Within r²SCAN, Cd2SSe [P63mc] is found to have a formation enthalpy of -0.77 eV per atom.

Within PET-OMat-S (machine-learned potential), Ni3SeS [P3] (m/n superlattice, m = 3, n = 3) is found to have a Hill shear modulus of 45.56 GPa, an isotropic Young's modulus in the Voigt–Reuss–Hill (VRH) scheme of 120.9 GPa, a VRH Poisson's ratio of 0.327, a polycrystalline longitudinal sound velocity of 5.148 km/s, a v_t (polycrystal) of 2.612 km/s and a θ_D^el of 359.2 K.

Within PET-OMat-S (machine-learned potential), SrLaPd4Ge4 [P4/mmm] (m/n superlattice, m = 1, n = 1) is found to have a volume of 20.1 Å³ per atom.

Cu2ZnSnSe2S2 [C2] (m/n superlattice, m = 1, n = 1) was studied in PW91, where its formation enthalpy equals -0.43 eV per atom.

wurtzite AlAs was studied in r²SCAN, where its calculated bandgap energy equals 2.14 eV. In the lab, AlAs (cubic, F-43m) shows a band gap of 2.16 eV (indirect).

Within r2SCAN+rVV10, a free-standing 2D crystal of MnBi2Te4 is found to have a CBM depth below vacuum of 3.95 eV.

In2Al2SbAsP2 [Pmm2] (m/n superlattice, m = 1, n = 1) was studied in PET-OMat-S (machine-learned potential), where its volume equals 26.3 Å³ per atom.

ZrTiMo2N4 [Pmm2] (m/n superlattice, m = 2, n = 2) was studied in LDA, where its average DOS within approximately ±0.4 eV of the Fermi level equals 0.524 states/eV per atom.